| formula | symmetry | theory | remark | result |
|---|---|---|---|---|
| B6 Fe20 Nb3 | Fm-3m | r2SCAN | - | maximum local magnetic moment 2.47 μ_B; magnetisation μ0M 1.60 T; magnitude of the spin polarization at the Fermi level 55 %; min(E_non-FM) − EFM 152 meV per magnetic atom |
| Ca1 F6 Mn2 | P42/mnm | r2SCAN+U | - | maximum local magnetic moment 4.27 μ_B; magnetisation μ0M 0.00 T; min(E_non-FM) − EFM -11 meV per magnetic atom |
| Th2SiN2 | I4/mmm | r2SCAN | the magnetic order is undecided | maximum local magnetic moment 0.54 μ_B; magnetisation μ0M 0.00 T; magnitude of the spin polarization at the Fermi level 0.00 %; min(E_non-FM) − EFM -2 meV per magnetic atom |
| Ba1 O4 Ru1 | P21/c | r2SCAN | - | maximum local magnetic moment 0.79 μ_B; magnetisation μ0M 0.00 T; min(E_non-FM) − EFM -5 meV per magnetic atom |
| Ti6BeBi2 | P-62m | r2SCAN | the magnetic order is undecided | maximum local magnetic moment 0.21 μ_B; magnetisation μ0M 0.00 T; magnitude of the spin polarization at the Fermi level 0.00 %; min(E_non-FM) − EFM -1 meV per magnetic atom |
| Fe2 O7 P2 | P-1 | r2SCAN+U | - | maximum local magnetic moment 3.42 μ_B; magnetisation μ0M 0.00 T; min(E_non-FM) − EFM -3 meV per magnetic atom |
| Fe5 Mn3 | Pmm2 | r2SCAN | - | maximum local magnetic moment 3.42 μ_B; magnetisation μ0M 0.00 T; magnitude of the spin polarization at the Fermi level 0.00 %; min(E_non-FM) − EFM -38 meV per magnetic atom |
| 1T-NbTe2 | P-3m1 | r2SCAN+rVV10 | the magnetic order is undecided | maximum local magnetic moment 0.21 μ_B; magnetisation μ0M 0.00 T; magnitude of the spin polarization at the Fermi level 0.00 %; min(E_non-FM) − EFM -2 meV per magnetic atom |